First-principles data

Ba2OI2 (Ibam), neutral O vacancy, 30-atom cell
functional: LDA
average outward movement of the atoms coordinating the defect site: 0.203 angstrom
maximum host-atom displacement: 0.256 angstrom

Heusler NbNi2Al
functional: PBEsol
DOS within ~0.4 eV of E_F: 0.689 states/eV per atom

Al1 Ga1 In1 P1 Sb2 (C222_1)
functional: LDA
remark: doubtful: the gap is so narrow that the bands may be crossed or inverted
theoretical direct band gap: 0.115 eV

aluminum gallium arsenide (AlGaAs2) (P3m1), (11-20) surface plane, film 8.0 angstroms in thickness
functional: PBE+D3(BJ)
remark: doubtful: it includes the strain energy of another functional's geometry
γ_surf: 0.83 J/m²